First-principles data

Within r2SCAN meta-GGA, Hf1 Os2 Re3 W4 (space group #123) is found to have a crystallographic density Dx of 19.69 g/cm3, a decomposition energy (negative if stable) of 192 meV atom⁻¹, an E_coh of 7.71 eV per atom and a DOS at the Fermi level of 0.85 per eV per atom.

KLi3S2 (space group P4/nmm) (gap: HSE06, wavelength: 589, thickness: 500) was studied in an independent-particle absorption spectrum (r²SCAN+rVV10, shifted to HSE06's gap), where its Abbe number (νd) equals 24.7.

Ba2 F6 Ni1 (space group #139) was studied in r2SCAN meta-GGA, where its crystallographic density Dx equals 5.56 g/cm3, its decomposition energy (negative if stable) equals -1 meV atom⁻¹ and its E_coh equals 5.11 eV per atom.

Within G0W0 with the Bethe-Salpeter equation (from r²SCAN), RbLi3BeO3 (space group Cmcm) is found to have a calculated optical band gap (G0W0-BSE) of 6.44 eV, a lowest direct exciton energy (G0W0+BSE) of 6.53 eV and a calculated binding energy of the exciton associated with the optical gap of 0.84 eV.

La1 O6 Ti2 Y1 (space group #11) was studied in r2SCAN meta-GGA, where its heat of formation equals -3.51 eV per atom.

Within r2SCAN meta-GGA, Cs2KCeF6 (space group Fm-3m) is found to have a crystallographic density Dx of 4.13 g/cm3 and an E_coh of 4.67 eV per atom.

Within PBEsol+DMFT at 600 K with a fixed double counting, ZrMn2Si2 (space group I4/mmm) (double counting: fixed, kelvin: 600) is found to have a magnetic-ion PDOS normalized to the total DOS at the poorer DMFT gap edge (0 when the gap is absent or determined by a wide band) of 0.0 %.

H11 W9 (space group #166) was studied in r2SCAN meta-GGA, where its net magnetic moment μ equals 0.00 μ_B/atom.

Cd1 Mg4 Te5 (space group #119) was studied in HSE06 hybrid DFT, where its net magnetic moment μ equals 0.00 μ_B/atom.

BOF (space group P21) was studied in r²SCAN+rVV10, where its crystallographic density Dx equals 2.29 g/cm3, its decomposition energy (negative if stable) equals 23 meV atom⁻¹ and its E_coh equals 6.10 eV per atom.

Within r²SCAN+U, F2 Mn1 (space group #162) is found to have a maximum local moment m_max of 4.30 μ_B, a magnetisation μ0M of 0.50 T and a ferromagnetic stabilization energy relative to the lowest competing magnetic order of -20.5 meV per magnetic atom. Measurements on F2 Mn1 (rutile, P42/mnm) find an ordered moment of 5 μB (for Mn).

Ag1 Cr1 F6 (space group #148) was studied in r²SCAN+U, where its maximum local moment m_max equals 1.89 μ_B and its magnetisation μ0M equals 0.12 T.